Simulation summary

ZrAuZnSn in Pmmm
functional: PBEsol
Poisson's ratio (Hill average): 0.307
longitudinal speed of sound in a polycrystal: 4.267 km/s
transverse speed of sound in a polycrystal: 2.252 km/s
elastic Debye temperature: 283.4 K